{"formula": "gaseous TaCl4(StBu)", "case": "name: (tert-butanethiolato)tetrachlorotantalum", "xc": "ωB97X-D3(BJ)", "zero-point energy [eV]": 3.545}
{"formula": "gaseous SeH(SiMe3)⁺", "case": "doublet, cation of: hydrido(trimethylsilyl)selenium", "xc": "ωB97X-D3(BJ)", "zero-point energy [eV]": 3.249}
{"formula": "gaseous CH2BrI⁻", "case": "doublet, in loosely held pieces, anion of: bromoiodomethane", "xc": "ωB97X-D3(BJ)", "zero-point energy [eV]": 0.621, "highest ν_harm [cm⁻¹]": 3364}
{"formula": "gaseous TaHF⁻", "case": "triplet, anion of: fluorohydridotantalum", "xc": "ωB97X-D3(BJ)", "zero-point energy [eV]": 0.143}
{"formula": "gaseous TiI⁺", "case": "triplet, cation of: titanium monoiodide", "xc": "ωB97X-D3(BJ)", "zero-point energy [eV]": 0.020, "harmonic frequency ωe [cm⁻¹]": 329}
{"formula": "gaseous Ti(CF3)(OMe)3", "case": "name: trimethoxo(trifluoromethyl)titanium", "xc": "ωB97X-D3(BJ)", "zero-point energy [eV]": 3.800}
{"formula": "gaseous InF2(NH2)⁻", "case": "doublet, anion of: amidodifluoroindium", "xc": "ωB97X-D3(BJ)", "zero-point energy [eV]": 0.736, "lowest harmonic vibrational wavenumber [cm⁻¹]": 98, "highest ν_harm [cm⁻¹]": 3573}
{"formula": "gaseous SiH3(OiPr)⁺", "case": "doublet, cation of: isopropoxysilane", "xc": "ωB97X-D3(BJ)", "zero-point energy [eV]": 3.307}
{"formula": "gaseous SnCl2(PMe3)", "case": "name: dichloro(trimethylphosphine)tin", "xc": "ωB97X-D3(BJ)", "zero-point energy [eV]": 3.200}
{"formula": "gaseous Ir(PF3)4⁻", "case": "singlet, anion of: tetrakis(trifluorophosphine)iridium", "xc": "ωB97X-D3(BJ)", "zero-point energy [eV]": 1.147}
{"formula": "gaseous NF2Cl", "case": "name: chlorodifluoroamine", "xc": "ωB97X-D3(BJ)", "zero-point energy [eV]": 0.253}
{"formula": "gaseous Hf(NMe2)(OH)2⁺", "case": "singlet, cation of: (dimethylamido)dihydroxohafnium", "xc": "ωB97X-D3(BJ)", "zero-point energy [eV]": 2.958}
{"formula": "gaseous Ga(NEt2)3⁺", "case": "doublet, cation of: tris(diethylamido)gallium", "xc": "ωB97X-D3(BJ)", "zero-point energy [eV]": 11.402}
{"formula": "gaseous n-C3F7OCF=CF2⁺", "case": "doublet, cation of: perfluoro(propyl vinyl ether)", "xc": "ωB97X-D3(BJ)", "zero-point energy [eV]": 1.765}
{"formula": "gaseous SbMe2(SMe)⁻", "case": "doublet, anion of: (methanethiolato)dimethylantimony", "xc": "ωB97X-D3(BJ)", "zero-point energy [eV]": 2.994}
{"formula": "gaseous ZnCl(hmds)", "case": "name: (bis(trimethylsilyl)amido)chlorozinc", "xc": "ωB97X-D3(BJ)", "zero-point energy [eV]": 6.295}